First-principles data

CuNi3In2 (P-6m2, hexagonal); DFT-PBEsol; DOS near EF (about ±0.2 eV): 0.497 states/eV per atom
BaSnHfTiO6 (F-43m, cubic); RPBE; lowest zone-center optical phonon frequency (negative if imaginary): -137.2 1/cm
MnP-type nickel monosilicide (Pnma, orthorhombic), -3% biaxial strain in the (001) plane; DFT-PBE (remark: doubtful); strain energy Es: 20.70 meV atom⁻¹
Hg7S5Se2 (R3m, rhombohedral); PET-OMat-S+D3(BJ) (machine-learned potential); B0: 53 GPa
Pd2CoNiGe2Si2 (Pm); DFT-PBE; computed Eg: 0.00 eV
NaSbF6 (sodium hexafluoroantimonate) (Fm-3m, cubic), +1.6% uniaxial strain along [110], other dimensions held; DFT-PBEsol; static εr: 3.6
ordered Sn1.5Ge1.5N4 (P-6, hexagonal); PET-OMAD-S+D3(BJ) (machine-learned potential); B0: 98 GPa
rock-salt calcium sulfide (Fm-3m, cubic), +1.5% biaxial strain in the (001) plane; WC; directionally averaged hole effective mass (harmonic mean): 0.495 m_0